Computed values

Ge₅Te₆ (space group C2/m) was studied in LDA (remark: doubtful: it includes the strain energy of another functional's geometry), where its E_form equals 0.0 eV atom⁻¹.
In2Al3GaP4As2 (space group C2) was studied in PBEsol, where its E_form equals -0.4 eV atom⁻¹.
Within rMS-RPBEl, Zr₄Cu₄AlGa₃ (space group P4̄3m) (remark: doubtful: it includes the strain energy of another functional's geometry) is found to have an E_form of -0.4 eV atom⁻¹.
TiCoNi₄Al₄ (space group Cm) was studied in SevenNet-l3i5 (machine-learned potential), where its E_form equals -0.6 eV atom⁻¹.
Lu₂Cu₂SrPbSe₆ (space group Amm2) was studied in LDA (remark: doubtful: it includes the strain energy of another functional's geometry), where its E_form equals -1.3 eV atom⁻¹.
MnW₃B₈ (space group Pm) was studied in SevenNet-l3i5 (machine-learned potential), where its E_form equals -0.4 eV atom⁻¹.
Ba₄Sr₈Mg₃In (space group I4mm) was studied in PBEsol, where its E_form equals -0.1 eV atom⁻¹.
Within HSE06, InAl₂P₂Sb (space group Cm) is found to have an E_form of -0.4 eV atom⁻¹.
Within PBEsol, Mn₂Co₃Si (space group Cmmm) is found to have an E_form of -0.3 eV atom⁻¹.
Within LDA, 1T-CrTe₂ (remark: doubtful: it includes the strain energy of another functional's geometry) is found to have an E_form of -0.1 eV atom⁻¹.
ZnCd₄Se₂Te₃ (space group Cm) was studied in HSE06, where its E_form equals -0.6 eV atom⁻¹.
Ga₂Al₃N₅ (space group Imm2) was studied in MS-B86bl, where its E_form equals -0.9 eV atom⁻¹.
La₃NiIr₂Zn₃ (space group P6̄2m) was studied in WC (remark: doubtful: it includes the strain energy of another functional's geometry), where its E_form equals -0.5 eV atom⁻¹.
ZrRu2SiGe (space group I4mm) was studied in MS-PBEl, where its E_form equals -0.7 eV atom⁻¹.
ZrAuGa (space group P6₃mc) was studied in PBEsol, where its E_form equals -0.7 eV atom⁻¹.
Ga5AlAs2Sb4 (space group Pm) was studied in PBEsol, where its E_form equals -0.2 eV atom⁻¹.
Within HSE06, In5Te2SeS2 (space group R-3m) (remark: doubtful: it includes the strain energy of another functional's geometry) is found to have an E_form of -0.4 eV atom⁻¹.
Within LDA, SnGeTe3 (space group P-31m) (remark: doubtful: it includes the strain energy of another functional's geometry) is found to have an E_form of -0.1 eV atom⁻¹.
SnSi3C (space group R3m) was studied in HSE06 (remark: doubtful: it includes the strain energy of another functional's geometry), where its E_form equals 0.5 eV atom⁻¹.
Ba₄GeTeIBr (space group P2/m) was studied in SG4, where its E_form equals -1.4 eV atom⁻¹.
In₂Ga₂N₃As (space group P3m1) was studied in r2SCAN, where its E_form equals -0.2 eV atom⁻¹.
Nb₄SiBi₂ (space group I4/mcm) was studied in r2SCAN, where its E_form equals -0.3 eV atom⁻¹.
Within r2SCAN, SrAuP (space group I4̄m2) is found to have an E_form of -1.0 eV atom⁻¹.
Within PET-MAD-S 1.6 (machine-learned potential), LuIn₅C₃At₆ (space group P31m) (remark: doubtful: it includes the strain energy of another functional's geometry) is found to have an E_form of 0.0 eV atom⁻¹.
Within HSE06, MgLi₂SiS₄ (space group I4̄2m) is found to have an E_form of -1.3 eV atom⁻¹.
LaCuGa (space group P6̄2m) was studied in PET-OMAD-S (machine-learned potential), where its E_form equals -0.5 eV atom⁻¹.
Ni2Al (space group Pnma) was studied in r2SCAN, where its E_form equals -0.5 eV atom⁻¹.
Within PBEsol, KRuO₄ (space group I4₁/a) is found to have an E_form of -1.2 eV atom⁻¹.
Na₂ZnFeF₆ (space group Amm2) was studied in PBEsol, where its E_form equals -2.4 eV atom⁻¹.
Within r2SCAN, BaSr₃Cu₄O₈ (space group Cm) (remark: doubtful: it includes the strain energy of another functional's geometry) is found to have an E_form of -1.9 eV atom⁻¹.
Within HSE06, HfTa5W6 (space group Immm) (remark: doubtful: it includes the strain energy of another functional's geometry) is found to have an E_form of 0.0 eV atom⁻¹.
Zr₄SnSe₁₀ (space group C2/m) was studied in r2SCAN+D3(BJ), where its E_form equals -1.3 eV atom⁻¹.